Calculated properties

rhombohedral AlSn$_4$Sb$_5$ [R3m] by r2SCAN+rVV10 → conduction-band density-of-states effective mass 1.0 m₀, effective density of states at the conduction band edge at 300 K 2.6e+19 cm⁻³, energy difference between the first and second conduction bands 0.19 eV, effective hole mass 0.34 m₀, m$_h$* (DOS) 1.3 m₀, valence band effective density of states N$_v$ at 300 K 3.9e+19 cm⁻³
Tl2SnIBrCl2 [I4mm] by r2SCAN+rVV10 → conduction-band density-of-states effective mass 2.3 m₀, effective density of states at the conduction band edge at 300 K 8.5e+19 cm⁻³, energy difference between the first and second conduction bands 0.00 eV, effective hole mass 0.20 m₀, m$_h$* (DOS) 0.53 m₀, valence band effective density of states N$_v$ at 300 K 9.6e+18 cm⁻³
Ga4AlSb5 [R3m] by r2SCAN+rVV10 → conduction-band density-of-states effective mass 0.047 m₀, effective density of states at the conduction band edge at 300 K 2.6e+17 cm⁻³, energy difference between the first and second conduction bands 0.11 eV, effective hole mass 0.30 m₀, m$_h$* (DOS) 0.92 m₀, valence band effective density of states N$_v$ at 300 K 2.2e+19 cm⁻³
Bi3TiNbO9 [P21] by r2SCAN → conduction-band density-of-states effective mass 2.5 m₀, effective density of states at the conduction band edge at 300 K 1e+20 cm⁻³, energy difference between the first and second conduction bands 0.01 eV, effective hole mass 3.5 m₀, m$_h$* (DOS) 5.7 m₀, valence band effective density of states N$_v$ at 300 K 3.4e+20 cm⁻³
Mg(VO)4(PO4)4 [P1] by r2SCAN+U → conduction-band density-of-states effective mass 6.3 m₀, effective density of states at the conduction band edge at 300 K 3.9e+20 cm⁻³, ΔE to next CB (same spin) 0.10 eV, energy separation to the opposite-spin conduction band minimum 0.02 eV, effective hole mass 8.2 m₀, m$_h$* (DOS) 7.9 m₀
rhombohedral TlAg$_2$YBr$_6$ [R3] by r2SCAN+rVV10 → conduction-band density-of-states effective mass 0.59 m₀, effective density of states at the conduction band edge at 300 K 1.1e+19 cm⁻³, energy difference between the first and second conduction bands 0.68 eV, effective hole mass 1.2 m₀, m$_h$* (DOS) 4.0 m₀, valence band effective density of states N$_v$ at 300 K 2e+20 cm⁻³
monoclinic La$_2$CoSnO$_6$ [P2$_1$/c] by r2SCAN+U → conduction-band density-of-states effective mass 27 m₀, effective density of states at the conduction band edge at 300 K 3.5e+21 cm⁻³, ΔE to next CB (same spin) 0.00 eV, effective hole mass 3.9 m₀, m$_h$* (DOS) 3.8 m₀, valence band effective density of states N$_v$ at 300 K 1.9e+20 cm⁻³
FeRhI6 [P-31m] by r2SCAN+U+rVV10 → conduction-band density-of-states effective mass 5.3 m₀, effective density of states at the conduction band edge at 300 K 3.1e+20 cm⁻³, ΔE to next CB (same spin) 0.00 eV, effective hole mass 1.3 m₀, m$_h$* (DOS) 2.0 m₀, valence band effective density of states N$_v$ at 300 K 6.9e+19 cm⁻³
monoclinic PaHI$_6$ [C2/m] by r2SCAN+rVV10 → conduction-band density-of-states effective mass 23 m₀, effective density of states at the conduction band edge at 300 K 2.8e+21 cm⁻³, energy difference between the first and second conduction bands 0.05 eV, effective hole mass 1.2 m₀, m$_h$* (DOS) 1.8 m₀, valence band effective density of states N$_v$ at 300 K 6e+19 cm⁻³
orthorhombic RaZn$_2$Si$_2$O$_7$ [Cmcm] by r2SCAN → conduction-band density-of-states effective mass 0.39 m₀, effective density of states at the conduction band edge at 300 K 6.2e+18 cm⁻³, energy difference between the first and second conduction bands 2.24 eV, effective hole mass 2.7 m₀, m$_h$* (DOS) 2.9 m₀, valence band effective density of states N$_v$ at 300 K 1.3e+20 cm⁻³
FrAs4O6I [P6/mmm] by r2SCAN+rVV10 → conduction-band density-of-states effective mass 0.44 m₀, effective density of states at the conduction band edge at 300 K 7.3e+18 cm⁻³, energy difference between the first and second conduction bands 0.15 eV, effective hole mass 0.98 m₀, m$_h$* (DOS) 4.1 m₀, valence band effective density of states N$_v$ at 300 K 2.1e+20 cm⁻³
monoclinic RbLiPaS$_3$ [P2$_1$/m] by r2SCAN+rVV10 → conduction-band density-of-states effective mass 8.9 m₀, effective density of states at the conduction band edge at 300 K 6.7e+20 cm⁻³, ΔE to next CB (same spin) 0.06 eV, m$_h$* (DOS) 20 m₀, valence band effective density of states N$_v$ at 300 K 2.2e+21 cm⁻³, valence-band separation E$_{v1}$ − E$_{v2}$ within the VBM spin channel 0.08 eV